Simulation summary

Within DD-RSH-CAM, S at the O position in tetragonal GeO2 is found to have a transition level above valence band (+2/+1) of 2.01 eV, a transition level below conduction band (+2/+1) of 3.19 eV, a transition level above valence band (+1/0) of 2.27 eV and a transition level below conduction band (+1/0) of 2.93 eV.
Within DD-RSH-CAM, H in an interstitial position in BeCdS2 (space group Pna21) is found to have a transition level above valence band (+1/-1) of 2.61 eV and a transition level below conduction band (+1/-1) of 1.53 eV.